Calculated properties

film of ZrSiSe (001) on WC (10-10)
functional: r2SCAN+rVV10
work of separation: 0.488 J/m²
minimum interfacial distance: 2.75 angstrom
V<sub>CPD</sub>: -0.555 eV

film of PtGe<sub>2</sub> (010) on Ta<sub>2</sub>C (01-11)
functional: r2SCAN+rVV10
work of separation: 2.74 J/m²
minimum interfacial distance: 2.06 angstrom
V<sub>CPD</sub>: 0.132 eV

film of In (110) on Cu<sub>3</sub>Au (100)
functional: r2SCAN+rVV10
work of separation: 2.21 J/m²
minimum interfacial distance: 2.62 angstrom
V<sub>CPD</sub>: -0.499 eV

film of BaMg<sub>2</sub>Bi<sub>2</sub> (0001) on CsO (011)
functional: r2SCAN+rVV10
work of separation: 0.203 J/m²
minimum interfacial distance: 3.62 angstrom
dipole potential step across the interface: 1.33 eV